r²SCAN+U gives SrPbMnUO6 (Pc) a bulk modulus B0 of 118 GPa.
DFT-PBEsol predicts that NaMgPO4 (P63) has a bulk modulus B0 of 38 GPa.
DFT (r2SCAN) predicts that Li2CdAl (F-43m) has a bulk modulus B0 of 44 GPa.
DFT (r2SCAN) predicts that PdCu3Al8 (Pm-3m) has a bulk modulus B0 of 111 GPa.